## rock-salt MgO with 2 Ge for Mg and 2 Mg vacancies in 16 formula units, lowest arrangement found, stress-free, space group P4mm
r²SCAN+rVV10 results
remark: not checked against measurements
mean magnesium–ligand distance: 2.086 angstrom
shortest Mg–X bond (X = any bonded atom): 1.975 angstrom
effective number of neighbours coordinating magnesium: 5.8
Δr_max(Mg) from the ideal site: 0.13 angstrom
mean germanium–ligand distance: 1.897 angstrom
shortest Ge–X bond (X = any bonded atom): 1.861 angstrom